Computed values

r2SCAN+SOC run on monoclinic Pt2TiZn2 in C2/m, (001) surface, 13.3 Å film finished: workfunction = 4.63 eV
vdW-DF3-opt1 run on tetragonal Ga10La2Pd in I4/mmm, (101) surface, 12.9 Å film finished: workfunction = 4.25 eV